First-principles data

Calculations on the (100) Ga2AlP3 surface (I-4m2) (5.8 Å film) with DFT-PBEsol yield an electron affinity of 5.2 eV.
With DFT-PBEsol, we obtain for the (11-20) CaAgAs surface (P63/mmc) (4.4 Å film) an electron affinity of 3.6 eV.